| crystal | space group | system | method | remark | result |
|---|---|---|---|---|---|
| AlCu₅Ni₂Pt₂ | C2 | (100) surface, 8.4 Å film | SevenNet-l3i5 (machine-learned potential) | - | γ_surf 1.46 J/m2 |
| Sn₆InCu₃Au₂ | R-3 | (11-20) surface, 11.2 Å film | HSE12s | doubtful: it includes the strain energy of another functional's geometry | γ_surf 0.57 J/m2 |
| Al₅CoIr₄ | P4/mmm | (110) surface, 6.3 Å film | BEEF-vdW | doubtful | maximum spin magnetic moment on a single atom 0.238 Bohr magnetons |
| AlAuHf | P-62m | - | PBEsol | - | elastic constant C33 215.6 GPa; elastic constant C44 94.87 GPa; polycrystalline Poisson's ratio ν (Hill average) 0.300; polycrystalline longitudinal sound velocity 4.447 km s⁻¹; speed of sound (shear waves, polycrystal) 2.378 km s⁻¹; Debye temperature Θ_D from the average sound velocity 302.2 K |